Computed values

RbPaI<sub>2</sub>Br<sub>8</sub> in P-1
functional: r2SCAN+rVV10
E<sub>f</sub>: -1.1 eV/atom

Ca<sub>2</sub>SnGeN<sub>4</sub> in Pmn2<sub>1</sub>
functional: r²SCAN
E<sub>f</sub>: -0.6 eV/atom

YAc<sub>3</sub>O<sub>6</sub> in R-3
functional: r²SCAN
E<sub>f</sub>: -3.7 eV/atom

Rh5Zn4In in P4/mmm
functional: r²SCAN
E<sub>f</sub>: -0.5 eV/atom

Ag<sub>2</sub>PO<sub>4</sub> in I4/mmm
functional: r²SCAN
E<sub>f</sub>: -1.2 eV/atom

Pd<sub>15</sub>AlSn<sub>4</sub> in P4/mmm
functional: r²SCAN
E<sub>f</sub>: -0.5 eV/atom

KCeCdSe<sub>3</sub> in Cmcm
functional: r2SCAN+rVV10
E<sub>f</sub>: -1.6 eV/atom

C<sub>13</sub>H<sub>13</sub>BrN<sub>2</sub>O<sub>4</sub> in P-1
functional: r2SCAN+rVV10
E<sub>f</sub>: -0.1 eV/atom